Simulation summary

Q: What does r²SCAN+rVV10 give for a Li3As(0001)/AlSb(111)B stack?
A: The work of separation is 1.19 J/m², the shortest distance across is 2.49 Å and the interface dipole is -1.83 eV.

Q: What does r²SCAN+rVV10 with HSE06 band edges give for a film of GaP(110) on orthorhombic BaTiO3(100), lattice match 2?
A: The valence offset (film less substrate) is 2.88 eV and the conduction offset (film less substrate) is 1.58 eV.

Task: estimate the r²SCAN+rVV10 with HSE06 band edges result for Pt(111) on HfO2(111) (baddeleyite structure).
Answer: electron barrier 2.61 eV
In experiments on Pt on HfO2, the Schottky barrier for electrons is 3.3 eV (film, from band gap minus valence band offset, XPS).

Q: What does r²SCAN+rVV10 give for a tetragonal YSi2(001)/ScN(100) stack (remark: this method failed a lab check: work of separation)?
A: The work of separation is 1.34 J/m².

Task: estimate the r²SCAN+rVV10 with HSE06 band edges result for a HoTe(100)/Na3OCl(100) stack (remark: this method failed a lab check: a barrier's change between two metals on one substrate; 4f levels left out).
Answer: electron barrier -0.334 eV and hole barrier 3.99 eV

Task: estimate the r2SCAN result for ZrZn2Sn (space group P42/mmc, no. 131).
Answer: shear modulus 63 GPa and Young's modulus 156 GPa

Task: estimate the HSE06 with spin-orbit coupling where it matters, over all directions result for Zn3TeSe2 (space group Cc, no. 9).
Answer: electron effective mass 0.13 m_e

Q: What does r2SCAN give for the interface between Ca3Ni and HfO2 (remark: a learned potential made the glass)?
A: The work function of the parted electrode is 2.83 eV.

Task: estimate the r²SCAN+rVV10 with HSE06 band edges result for a TaO2(110)/BaTe2(100) stack (remark: this method failed a lab check: a barrier's change between two metals on one substrate).
Answer: electron barrier 0.591 eV and hole barrier 0.488 eV

Task: estimate the r²SCAN+rVV10 result for a ZrGeTe4(010)/AlGaAs2(100) [zincblende (110)] stack.
Answer: work of separation 0.366 J/m², shortest distance across 2.65 Å and interface dipole -0.251 eV

Q: What does r²SCAN+rVV10 with HSE06 band edges give for I41/amd YSi2(101) on R-3 CaSnF6(01-12) (remark: this method failed a lab check: a barrier's change between two metals on one substrate)?
A: The electron barrier is 1.09 eV and the hole barrier is 6.88 eV.

Q: What does r²SCAN+rVV10 give for a TiAl3(101)/hexagonal CdS(11-20) stack (remark: this method failed a lab check: work of separation)?
A: The work of separation is 1.64 J/m².

Q: What does r²SCAN+rVV10 give for Fm-3m HfN(100) on Fm-3m SrSe(100), fit 2?
A: The shortest distance across is 2.93 Å and the interface dipole is 0.181 eV.

Task: estimate the r²SCAN+rVV10 result for Pm-3n Mo3Si(100) on Pm-3m TiRu(100).
Answer: work of separation 4.51 J/m², shortest distance across 2.35 Å and contact potential 0.145 eV

Task: estimate the r²SCAN+rVV10 result for a SnS2(0001)/SrSi6N8(110) stack, lattice match 2.
Answer: shortest distance across 2.13 Å

Task: estimate the r²SCAN+rVV10 with HSE06 band edges result for F-43m BAs(111)B on R-3m KTbS2(0001), fit 2 (remark: 4f levels left out).
Answer: valence offset (film less substrate) 0.0628 eV and conduction offset (film less substrate) -1.32 eV

Q: What does r²SCAN+rVV10 give for a PbSe(111)/BaSe3(100) stack?
A: The work of separation is 0.503 J/m², the shortest distance across is 2.44 Å and the interface dipole is -1.13 eV.

Task: estimate the r²SCAN+rVV10 with HSE06 band edges result for a Pt2Si(112)/AlInP2(112) [zincblende (110)] stack (remark: this method failed a lab check: a barrier's change between two metals on one substrate).
Answer: electron barrier 0.987 eV and hole barrier 1.20 eV

Q: What does r²SCAN+rVV10 give for a KMgH3(110)/CaZrO3(100) stack?
A: The work of separation is 2.01 J/m², the shortest distance across is 2.01 Å and the interface dipole is 0.261 eV.

Task: estimate the r²SCAN+rVV10 result for a Sr2ZnN2(001)/Ge(100) stack, lattice match 4.
Answer: work of separation 0.939 J/m², shortest distance across 1.83 Å and interface dipole -2.47 eV

Q: What does r²SCAN+rVV10 give for a cubic BN(100)/rhombohedral Al2O3(11-23) stack?
A: The work of separation is 3.22 J/m², the shortest distance across is 1.45 Å and the interface dipole is 1.76 eV.

Task: estimate the HSE06 with spin–orbit coupling result for In0.5625Al0.4375As/In0.8125Ga0.1875As0.4375Sb0.5625 on InAs(001).
Answer: electron barrier from the first layer into the second -0.198 eV, hole barrier from the first layer into the second -0.628 eV, calculated first layer's gap 0.936 eV and calculated second layer's gap 0.109 eV

Task: estimate the r²SCAN+rVV10 with HSE06 band edges result for a film of rhombohedral CuAlO2(01-12) on hexagonal MoTe2(0001).
Answer: valence offset (film less substrate) -0.322 eV and conduction offset (film less substrate) 1.97 eV

Task: estimate the r²SCAN+rVV10 with HSE06 band edges result for Fm-3m Ag(100) on F-43m CdSe(100) (remark: this method failed a lab check: a barrier's change between two metals on one substrate).
Answer: electron barrier -0.00370 eV and hole barrier 1.39 eV
In experiments on Ag on CdSe, the Schottky barrier for electrons is 0.43 eV (vacuum-cleaved, photoresponse).